First-principles data

r²SCAN predicts that the Ta-F pair (Ta on Cu's site and F on Cu's site) in Cu (Fm-3m) (108-site supercell, 4.44 Å apart, on lattice sites 4.37 Å apart, sharing 1 host neighbour) has a minimum F-Cu distance of 2.20 Å and a displacement of F from the ideal lattice site of 0.43 Å.